vacancy-compensated La-doped Pca2₁ ZrO2, La on 6.25% of cation sites and vacancies on 1.56% of O sites, Zr30La2O63 SQS supercell, one configuration, matched to the polar phase's (111) plane at +3% biaxial strain, own lowest-energy orientation; r2SCAN (remark: not checked against measurements); total energy referenced to the monoclinic film 45.9 meV per formula unit
tetragonal (P42/nmc) ZrO2:La with La at a cation-site fraction of 12.5% and compensating V_O at an O-site fraction of 3.12%, Zr28La4O62 SQS supercell, one configuration, matched to the polar phase's (001) plane at -2% biaxial strain, own lowest-energy orientation; r2SCAN+rVV10 (remark: this method missed its lab check); total energy referenced to the monoclinic film -71.7 meV per formula unit
tetragonal (P42/nmc) ZrO2 with Al on 12.5% of the cation sites and compensating vacancies on 3.12% of the O sites, clamped to the polar phase's (001) plane at +2% biaxial strain, in its own lowest orientation, one quasi-random Zr28Al4O62 cell; r2SCAN (remark: the same calculation in r2SCAN+rVV10 missed its lab check; the tetragonal cell is distorted, and is tetragonal only on average); total energy referenced to the monoclinic film 29.5 meV per formula unit
tetragonal (P42/nmc) HfO2 with Al on 12.5% of the cation sites and compensating vacancies on 3.12% of the O sites, clamped to the polar phase's (111) plane at +2% biaxial strain, in its own lowest orientation, one quasi-random Hf28Al4O62 cell; PBEsol (remark: the same calculation in r2SCAN+rVV10 missed its lab check; the monoclinic phase is strongly distorted; the tetragonal cell is distorted, and is tetragonal only on average); total energy referenced to the monoclinic film -52.1 meV per formula unit
antipolar orthorhombic (Pbca) Hf0.5Zr0.5O2 with La on 12.5% of the cation sites and compensating vacancies on 3.12% of the O sites, clamped to the polar phase's (001) plane at -2% biaxial strain, in its own lowest orientation, one quasi-random Hf14Zr14La4O62 cell; r2SCAN (remark: not checked against measurements); total energy referenced to the monoclinic film -27.0 meV per formula unit
polar orthorhombic (Pca21) ZrO2 with Gd on 12.5% of the cation sites and compensating vacancies on 3.12% of the O sites, clamped to the polar phase's (001) plane at -2% biaxial strain, in its own lowest orientation, one quasi-random Zr28Gd4O62 cell; HSE06 on r2SCAN+rVV10 geometries (remark: not checked against measurements); total energy referenced to the monoclinic film 12.2 meV per formula unit
antipolar orthorhombic Pbca ZrO2 with a gallium cation fraction of 12.5% and a compensating oxygen-vacancy concentration of 3.12% of O sites, Zr28Ga4O62 SQS supercell, one configuration, matched to the polar phase's (001) plane at +2% biaxial strain, own lowest-energy orientation; r2SCAN (remark: not checked against measurements); total energy referenced to the monoclinic film 90.4 meV per formula unit